First-principles data

Crystal; Symmetry; Case; Theory; γ_surf [J m⁻²]
Ti₄TaRu₃Cu₂; No. 160; (112̄0)-oriented surface, 8.7 Å thin film; PET-OMAD-S (machine-learned potential); 1.96